Formula; Symmetry; System; Functional; Remark; Result
ZrTiNbSb; I4/mmm; -; WC; -; calculated bandgap 0.00 eV
Zr2Sn2S7Se; P3m1; -; DFT-LDA; doubtful: it includes the strain energy of another functional's geometry; ΔEf -1.07 eV/atom
Ru3Rh2Co7; #156; -; r2SCAN meta-GGA; doubtful: two programs disagree under PBEsol; net magnetic moment μ 1.20 μ_B/atom
Sc2In3AlN6; #156; -; r2SCAN meta-GGA; -; hole effective mass (harmonic mean over directions) 0.560 mₑ
ZnPbTi4N2; #187; -; HSE06 hybrid DFT; -; volume per atom 13.9 Å3/atom
Nb2Co3Si Laves phase; -; -; HSE06 hybrid DFT; -; volume per atom 12.4 Å3/atom
RbNa2Ag3P2; R-3m; -; PBEsol+D3(BJ); doubtful; effective mass of electrons 0.10 mₑ
UPtPb; #189; -; GGA-PBEsol; -; volume per atom 22.3 Å3/atom
NiCo6Pt; P-6m2; -; r²SCAN+rVV10; -; "mean density of states in a window of roughly ±0.2 eV centred on EF 0.552 states/eV per atom; spin polarization around the Fermi energy -53.25 %; largest atomic spin magnetic moment 1.972 μ_B; element-resolved orbital moment for the most magnetic element 0.053 μ_B"
Pb2Mg2SSe3; #99; -; DFT-LDA; -; volume per atom 23.5 Å3/atom
VCrP; #189; -; MACE-MPA-0 (machine-learned potential); without LO-TO splitting; highest-frequency Γ mode without LO–TO splitting 432 1/cm
NbAs2; #12; +1.2% biaxial strain parallel to (001); PET-OMat-S (machine-learned potential); -; "energy relative to the unstrained structure 3.959 meV atom⁻¹; mean in-plane normal stress in the tension-positive convention 2.712 GPa"